Computed values

## BeZn2S2Se (space group P3m1, No. 156), (11-20) surface, thickness t = 3.7 Å
PBEsol results
surface formation energy: 0.33 J m⁻²

## Mo4Se4TeS3, sheet
PBE results
remark: doubtful
CBM depth below vacuum: 5.26 eV

## Sb2Se3 (diantimony triselenide) (space group Pnma, No. 62), two-dimensional structure, 1L nanosheet
GLLB-SC results
calculated bandgap energy: 1.55 eV
experiment: bulk Sb2Se3 (orthorhombic, Pnma): band gap = 1.2 eV

## yttrium scandium aluminum nitride (YScAlN3) (space group P3m1, No. 156), substitutional C impurity at the N site (CN) (next to 3 Al and 3 Sc), 1-in-12 replacement
PBEsol results
remark: doubtful: it includes the strain energy of another functional's geometry
substitutional energy: 3.89 eV

## Ni-Al compound Ni2Al5 (space group R-3m, No. 166), (11-20) surface, thickness t = 7.0 Å
MACE-MPA-0 (machine-learned potential) results
surface formation energy: 1.22 J m⁻²

## La-Ga compound LaGa2, (10-11)-oriented slab, ~9 Å thick, outermost Ga replaced by Li
PBEsol results
N(E) within ~0.2 eV of EF: 1.001 states/eV per atom

## Pt3S2Se4 (space group C2/m)
LDA results
remark: doubtful: it includes the strain energy of another functional's geometry
enthalpy of formation: -0.39 eV per atom

## InGaSeTe, substitutional Cd impurity at the In site (CdIn) in a sheet, 11.1% Cd doping
LDA results
remark: doubtful
work function Φ: 5.24 eV